Calculated properties

Task: estimate the rev-vdW-DF2//r²SCAN+rVV10 result for the reaction Zn* + F* + HNMe2(g) → Zn(NMe2)* + HF(g) at a top Zn atom (originally bonded to 4 F and 1 O) on fluorinated wz-ZnO(10-10), 11.9 F nm⁻² (A = 1.34 nm² per surface cell) (remark: not checked against measurements; the surface is metastable, as it has a lower form).
Answer: reaction energy of ligand uptake -0.01 eV

Q: What does HSE06-D3(BJ)//r²SCAN+rVV10 give for the reaction ZrCl2* + F* + SiCl4(g) → ZrCl3* + SiFCl3(g) at a top Zr atom (originally bonded to 6 F) on (100)-oriented β-ZrF4 surface (A = 1.54 nm² per surface cell) (remark: not checked against measurements; a state may be metastable)?
A: The reaction energy of ligand uptake is 0.05 eV.

Task: estimate the ωB97M-V//r²SCAN+rVV10 result for the reaction Zr(dmae)* + F* + Hdmae(g) → Zr(dmae)2* + HF(g) (dmae = 2-dimethylaminoethoxide) at a top Zr atom (originally bonded to 6 F) on β-ZrF4(100) (1.54 nm² cell) (remark: not checked against measurements; a state may be metastable).
Answer: reaction energy of ligand uptake 0.08 eV

Q: What does HSE06-D3(BJ)//r²SCAN+rVV10 give for the reaction Al(C2H5)2* + F* + C2H6(g) → Al(C2H5)3* + HF(g) at a top Al atom (originally bonded to 5 F) on α-AlF3(01-12), 5c site (A = 1.92 nm² per surface cell) (remark: not checked against measurements; a state may be metastable)?
A: The reaction energy of ligand uptake is 2.31 eV.

Task: estimate the rev-vdW-DF2//r²SCAN+rVV10 result for the reaction Ni* + PMe3(g) → Ni(PMe3)* at a top Ni atom (originally bonded to 5 Cl) on (10-14) NiCl2 surface (A = 1.44 nm² per surface cell) (remark: not checked against measurements; its electronic state is in doubt).
Answer: reaction energy of ligand uptake -1.59 eV

Q: What does ωB97M-V//r²SCAN+rVV10 give for the reaction HfBr3* + F* + SiBr4(g) → HfBr4* + SiFBr3(g) at a top Hf atom (originally bonded to already come out onto the surface, 6.3 Å from its site, and has 6 F) on F-terminated m-HfO2(-111) (18.3 F nm⁻²) (rebuilt surface geometry, in-plane cell area 1.31 nm²) (remark: not checked against measurements; a state may be metastable; the surface has many rebuilt forms, and lower ones may exist; the surface is metastable, as it has a lower form)?
A: The reaction energy of ligand uptake is -0.03 eV.

Q: What does RPBE//r²SCAN+rVV10 give for the reaction In* + F* + HCl(g) → InCl* + HF(g) at a top In atom (originally bonded to 6 F) on InF3(01-12) (1.17 nm² cell) (remark: not checked against measurements)?
A: The reaction energy of ligand uptake is -0.21 eV.

Q: What does RPBE//r²SCAN+rVV10 give for the reaction HfBr2* + Cl* + HBr(g) → HfBr3* + HCl(g) at a top Hf atom (originally bonded to 4 O and 3 Cl) on chlorinated (-111)-oriented slab of monoclinic HfO2 with 9.2 × 10¹⁴ chlorine atoms per cm² (A = 1.31 nm² per surface cell) (remark: not checked against measurements; includes the strain of a crowded layer; may include a rearrangement of the surface)?
A: The reaction energy of ligand uptake is 0.06 eV.

Task: estimate the r²SCAN+rVV10 result for the reaction Mg* + F* + SiH4(g) → MgH* + SiH3F(g) at a top Mg atom (originally bonded to 5 F) on MgF2(110) (1.58 nm² cell) (remark: not checked against measurements; a state may be metastable).
Answer: reaction energy of ligand uptake 1.44 eV

Task: estimate the r²SCAN+rVV10 result for the reaction Al* + F* + Zn(C2H5)2(g) → Al(C2H5)* + ZnF(C2H5)(g) at a top Al atom (originally bonded to 3 O and 3 F) on fluorinated α-Al2O3(0001), with 15.3 F per nm² (1.37 nm² cell) (remark: not checked against measurements).
Answer: reaction energy of ligand uptake 1.95 eV

Q: What does ωB97M-V//r²SCAN+rVV10 give for the reaction Mg* + H(Me2amd)(g) → Mg(Me2amd)* + H* (on O) (Me2amd = N,N'-dimethylacetamidinate) at a top Mg atom (originally bonded to 5 O) on clean MgO(100) slab (A = 1.41 nm² per surface cell) (remark: not checked against measurements; a state may be metastable)?
A: The reaction energy of ligand uptake is -0.87 eV.

Task: estimate the rev-vdW-DF2//r²SCAN+rVV10 result for the reaction Mn(py)* + pyridine(g) → Mn(py)2* (py = pyridine) at a top Mn atom (originally bonded to 5 Cl) on (10-14) MnCl2 surface (A = 1.58 nm² per surface cell) (remark: not checked against measurements; a state may be metastable).
Answer: reaction energy of ligand uptake -0.49 eV

Task: estimate the RPBE//r²SCAN+rVV10 result for the reaction Si* + F* + HBr(g) → SiBr* + HF(g) at a top Si atom (originally bonded to 3 O and 1 F) on amorphous SiO2 with 4.1 F per nm² (1.45 nm² cell) (remark: not checked against measurements; one patch of a glass that a learned potential made).
Answer: reaction energy of ligand uptake 0.60 eV

Q: What does rev-vdW-DF2//r²SCAN+rVV10 give for the reaction Hf* + PMe3(g) → Hf(PMe3)* at a top Hf atom (originally bonded to 6 F) on HfF4(100) (1.52 nm² cell) (remark: not checked against measurements)?
A: The reaction energy of ligand uptake is -1.54 eV.

Task: estimate the RPBE//r²SCAN+rVV10 result for the reaction Ti* + F* + SiCl4(g) → TiCl* + SiFCl3(g) at a top Ti atom (originally bonded to 4 O and 2 F) on fluorinated anatase TiO2(101), with 10.3 F per nm² (1.16 nm² cell) (remark: not checked against measurements).
Answer: reaction energy of ligand uptake -0.15 eV

Task: estimate the HSE06-D3(BJ)//r²SCAN+rVV10 result for the reaction Ba(acac)* + F* + Hacac(g) → Ba(acac)2* + HF(g) at a top Ba atom (originally bonded to 7 F) on (111) BaF2 surface (A = 1.48 nm² per surface cell) (remark: not checked against measurements).
Answer: reaction energy of ligand uptake 0.09 eV

Task: estimate the rev-vdW-DF2//r²SCAN+rVV10 result for the reaction Al(OCH3)* + F* + CH3OH(g) → Al(OCH3)2* + HF(g) at a top Al atom (originally bonded to 4 F and 2 O) on AlOF (amorphous) (rebuilt surface geometry, in-plane cell area 1.39 nm²) (remark: not checked against measurements; one site of one small amorphous model).
Answer: reaction energy of ligand uptake -0.04 eV

Task: estimate the ωB97M-V//r²SCAN+rVV10 result for the reaction La* + F* + Sn(acac)2(g) → La(acac)* + SnF(acac)(g) at a top La atom (originally bonded to 9 F) on (0001) LaF3 surface (A = 1.33 nm² per surface cell) (remark: not checked against measurements).
Answer: reaction energy of ligand uptake -0.28 eV

Task: estimate the HSE06-D3(BJ)//r²SCAN+rVV10 result for the reaction Ga(OCH3)2* + F* + Si(CH3)3(OCH3)(g) → Ga(OCH3)3* + SiF(CH3)3(g) at a top Ga atom (originally bonded to 3 F and 2 O) on F-terminated β-Ga2O3(010) (11.6 F/nm²) (A = 1.37 nm² per surface cell) (remark: not checked against measurements; a state may be metastable; the surface is metastable, as it has a lower form).
Answer: reaction energy of ligand uptake -0.41 eV

Task: estimate the rev-vdW-DF2//r²SCAN+rVV10 result for the reaction InCl3(py)* + pyridine(g) → InCl3(py)2* (py = pyridine) at a top In atom (originally bonded to 5 O) on clean bixbyite In2O3(111) (A = 1.78 nm² per surface cell) (remark: not checked against measurements; a state may be metastable).
Answer: reaction energy of ligand uptake -1.00 eV

Task: estimate the rev-vdW-DF2//r²SCAN+rVV10 result for the reaction Sn(acac)3* + F* + Hacac(g) → Sn(acac)4* + HF(g) at a top Sn atom (originally bonded to 6 F) on (001) SnF4 surface (A = 1.65 nm² per surface cell) (remark: not checked against measurements; a state is an ion pair, not a neutral adsorbed molecule; a state may be metastable; crowded by its periodic images).
Answer: reaction energy of ligand uptake 0.28 eV

Task: estimate the rev-vdW-DF2//r²SCAN+rVV10 result for the reaction Li(CO)* + CO(g) → Li(CO)2* at a top Li atom (originally bonded to 5 F) on LiF(100) (1.18 nm² cell) (remark: not checked against measurements; a state may be metastable).
Answer: reaction energy of ligand uptake 1.50 eV

Q: What does r²SCAN+rVV10 give for the reaction Co(Me2amd)* + Cl* + H(Me2amd)(g) → Co(Me2amd)2* + HCl(g) (Me2amd = N,N'-dimethylacetamidinate) at a top Co atom (originally bonded to 5 Cl) on CoCl2(10-14) (1.49 nm² cell) (remark: not checked against measurements; another spin state is close in energy)?
A: The reaction energy of ligand uptake is 0.41 eV.

Task: estimate the r²SCAN+rVV10 result for the reaction Zn(HCOO)* + F* + HCOOH(g) → Zn(HCOO)2* + HF(g) at a top Zn atom (originally bonded to 5 F) on (110) ZnF2 surface (A = 1.65 nm² per surface cell) (remark: not checked against measurements; a state may be metastable).
Answer: reaction energy of ligand uptake -0.17 eV

Task: estimate the RPBE//r²SCAN+rVV10 result for the reaction Sn* + F* + Sn(acac)2(g) → Sn(acac)* + SnF(acac)(g) at a top Sn atom (originally bonded to 5 O and 1 F) on surface-fluorinated rutile-type SnO2(110) with an areal F density of 9.3 nm⁻² (A = 1.29 nm² per surface cell) (remark: not checked against measurements; sensitive to the slab's thickness).
Answer: reaction energy of ligand uptake 0.61 eV

Task: estimate the HSE06-D3(BJ)//r²SCAN+rVV10 result for the reaction HfCl2* + F* + HCl(g) → HfCl3* + HF(g) at a top Hf atom (originally bonded to 6 F) on HfOF2 (amorphous) (A = 1.39 nm² per surface cell) (remark: not checked against measurements; one site of one small amorphous model).
Answer: reaction energy of ligand uptake 0.20 eV

Task: estimate the rev-vdW-DF2//r²SCAN+rVV10 result for the reaction MgI* + Cl* + HI(g) → MgI2* + HCl(g) at a top Mg atom (originally bonded to 5 Cl) on (10-14) MgCl2 surface (A = 1.56 nm² per surface cell) (remark: not checked against measurements).
Answer: reaction energy of ligand uptake 0.19 eV

Task: estimate the RPBE//r²SCAN+rVV10 result for the reaction Zn* + Cl* + CH4(g) → Zn(CH3)* + HCl(g) at a top Zn atom (originally bonded to 4 Cl) on (100) surface of δ-ZnCl2 (A = 1.82 nm² per surface cell) (remark: not checked against measurements; a state may be metastable).
Answer: reaction energy of ligand uptake 2.14 eV